| Formula | Theory | Remark | R_Ni–C (reacting bond in reactant 1) [Å] | Mayer's bond order for the reacting nickel-carbon bond in the first-listed reactant | Hirshfeld charge q_Ni in reactant 1 [e] |
|---|---|---|---|---|---|
| CpNiNO + HI → NiI(NO) + CpH (gas phase) | ωB97X-D3(BJ) | spin-contaminated | 2.14 | 1.74 | 0.17 |